First-principles data

* single Cr atom on unsupported monolayer hexagonal BN with a six-atom ring hole passivated by 6 H, one per rim atom, where it lands: r2SCAN+rVV10 nearest-neighbor Cr–H distance 2.34 Å